compound; symmetry; system; method; remark; result
AgCuGa4Pt2; Pm; with the lattice vectors of Pt2AgAuGa4; GGA-PBEsol; -; electronic density of states near the Fermi level (within about 0.2 eV) 0.301 states/eV per atom
BaBiF6; R-3m; P = 4 GPa; M11-L; -; electronic density of states near the Fermi level (within about 0.2 eV) 0.464 states/eV per atom
Co2Cu3Ta3; P-62m; -; GGA-PBEsol; -; electronic density of states near the Fermi level (within about 0.2 eV) 0.626 states/eV per atom
Ag5Cu3; P2/m; +0.8% (001) biaxial strain; r2SCAN+SOC; -; electronic density of states near the Fermi level (within about 0.2 eV) 0.301 states/eV per atom
Ag4CuIn; F-43m; -; r²SCAN; -; electronic density of states near the Fermi level (within about 0.2 eV) 0.321 states/eV per atom
Al3Cu2Ni2; I4mm; -1.2% (001) biaxial strain; HSE; -; "electronic density of states near the Fermi level (within about 0.2 eV) 0.230 states/eV per atom; E(ε) − E(0) 1.361 meV/atom; half-trace of the in-plane stress tensor (compression negative) -1.816 GPa"
Pd5Zr3; P4/mmm; -; r2SCAN-L; -; electronic density of states near the Fermi level (within about 0.2 eV) 0.558 states/eV per atom
Np2Pt2Tl; P4/mbm; -; r²SCAN; not the ground state; "electronic density of states near the Fermi level (within about 0.2 eV) 1.969 states/eV per atom; spin polarization near E_F 76.26 %; highest spin magnetic moment among all atomic sites 3.699 μB"